Computed values

The (0001) surface of alpha-Ga2O3 [R-3c] (9.0 Å slab) was studied in DFT (r2SCAN), where its surface formation energy equals 1.27 J/m^2.

Within hybrid DFT (HSE06), the (10-10) surface of Y4AuCu2Zn [R-3m] (4.3 Å film) (remark: doubtful: it includes the strain energy of another functional's geometry) is found to have a surface formation energy of 1.20 J/m^2.

The (0 1 0) surface of PdAu6In2 [C2/m] (8.2 Å slab) was studied in DFT-PBEsol, where its surface formation energy equals 1.15 J/m^2.

The (1 0 0) surface of Mg2Ru2P [P4/mbm] (12.0 Å slab) was studied in DFT (LDA) (remark: doubtful: it includes the strain energy of another functional's geometry), where its surface formation energy equals 2.16 J/m^2.

The (010) surface of Ag2CuAl2 [Imm2] (5.6 Å film) was studied in DFT-PBEsol, where its surface formation energy equals 1.36 J/m^2.

The (11-20) surface of BaTlAs [P3m1] (6.9 Å slab) was studied in DFT (LDA) (remark: doubtful: it includes the strain energy of another functional's geometry), where its surface formation energy equals 0.60 J/m^2.

The (010) surface of MgBe2Te3 [Cc] (6.3 Å film) was studied in hybrid DFT (HSE06), where its surface formation energy equals 0.40 J/m^2.

The (001) surface of KLiCu2Cl4 [I222] (4.0 Å film) was studied in DFT-PBEsol, where its surface formation energy equals 0.10 J/m^2.

Within DFT (LDA), the (0 0 1) surface of MgNb2S4 [Pnnm] (8.4 Å slab) (remark: doubtful: it includes the strain energy of another functional's geometry) is found to have a surface formation energy of 1.83 J/m^2.

Within hybrid DFT (HSE06), the (1 1 0) surface of half-Heusler YbPtSb (11.5 Å slab) (remark: doubtful: it includes the strain energy of another functional's geometry) is found to have a surface formation energy of 0.75 J/m^2.

Within MACE-MPA-0 (machine-learned potential), the (0 0 1) surface of CaCoF4 [I41/a] (10.9 Å slab) is found to have a surface formation energy of 0.47 J/m^2.

Within DFT-PBEsol, the (0 1 0) surface of Cd2ZnSeTe2 [Cmc21] (7.6 Å slab) is found to have a surface formation energy of 0.26 J/m^2.

The (10-11) surface of Pt3Zn2 [R-3m] (9.7 Å slab) was studied in MACE-MPA-0 (machine-learned potential), where its surface formation energy equals 1.50 J/m^2.

Within BEEF-vdW, the (1 1 0) surface of Au3Sn2Bi2 [C2/m] (4.0 Å slab) (remark: doubtful: it includes the strain energy of another functional's geometry) is found to have a surface formation energy of 0.39 J/m^2.

The (0 0 1) surface of CrPdAs [Pnma] (3.8 Å slab) was studied in DFT-PBEsol, where its surface formation energy equals 1.37 J/m^2.

Within r2SCAN+rVV10, the (001) surface of Sn3AsTe2 [C2/m] (6.6 Å film) (remark: doubtful: it includes the strain energy of another functional's geometry) is found to have a surface formation energy of 0.42 J/m^2.

The (101) surface of RuNi4Al5 [P4/m] (10.7 Å film) was studied in SCAN+rVV10 (remark: doubtful: it includes the strain energy of another functional's geometry), where its surface formation energy equals 2.72 J/m^2.

Within hybrid DFT (HSE06), the (1 0 0) surface of SrAuZn3 [I4mm] (4.3 Å slab) (remark: doubtful: it includes the strain energy of another functional's geometry) is found to have a surface formation energy of 0.78 J/m^2.

The (0 0 1) surface of YZn3 [Pnma] (14.9 Å slab) was studied in hybrid DFT (HSE06) (remark: doubtful: it includes the strain energy of another functional's geometry), where its surface formation energy equals 1.25 J/m^2.

The (010) surface of MnPdTe4 [C2/m] (8.0 Å film) was studied in DFT-PBEsol, where its surface formation energy equals 0.70 J/m^2.

The (0 1 0) surface of Sr2CdTeO6 [C2/m] (5.7 Å slab) was studied in SevenNet-0+D3(BJ) (machine-learned potential), where its surface formation energy equals 1.13 J/m^2.

Within optB88-vdW, the (0 0 1) surface of SrHN [Cmcm] (8.1 Å slab) (remark: doubtful: it includes the strain energy of another functional's geometry) is found to have a surface formation energy of 0.48 J/m^2.

Within vdW-DF2, the (1 0 0) surface of Y2Sc3GaN6 [C2/m] (20.6 Å slab) (remark: doubtful: it includes the strain energy of another functional's geometry) is found to have a surface formation energy of 0.84 J/m^2.

The (0 1 0) surface of WInO4 [Cmmm] (3.5 Å slab) was studied in hybrid DFT (HSE06) (remark: doubtful: it includes the strain energy of another functional's geometry), where its surface formation energy equals 0.81 J/m^2.

The (1 0 0) surface of Hf5N4 [I4/m] (14.2 Å slab) was studied in r2SCAN+D3(BJ) (remark: doubtful: it includes the strain energy of another functional's geometry), where its surface formation energy equals 2.65 J/m^2.

Within SevenNet-0 (machine-learned potential), the (101) surface of Mg2Au2Ag [P4/mbm] (11.9 Å film) is found to have a surface formation energy of 0.73 J/m^2.

The (1 0 1) surface of Cs2VCl4Br2 [I4/mmm] (11.9 Å slab) was studied in MACE-MPA-0 (machine-learned potential), where its surface formation energy equals 0.05 J/m^2.

Within DFT-PBEsol, the (11-20) surface of YScAl2N4 [R3m] (4.7 Å slab) (remark: doubtful: the cell isn't fully relaxed) is found to have a surface formation energy of 2.42 J/m^2.

Within r2SCAN+SOC, the (10-10) surface of HfRhGe [P-62m] (11.3 Å slab) (remark: doubtful: it includes the strain energy of another functional's geometry) is found to have a surface formation energy of 2.39 J/m^2.

Within rev-vdW-DF2, the (110) surface of CsCl-type CaHg [Pm-3m] (10.5 Å film) is found to have a surface formation energy of 0.72 J/m^2.

The (110) surface of IrPtNi3Al5 [P4mm] (8.2 Å film) was studied in SevenNet-0 (machine-learned potential), where its surface formation energy equals 1.22 J/m^2.

The (11-20) surface of RbGaSbH [P3m1] (6.5 Å film) was studied in N12 (remark: doubtful: it includes the strain energy of another functional's geometry), where its surface formation energy equals 0.30 J/m^2.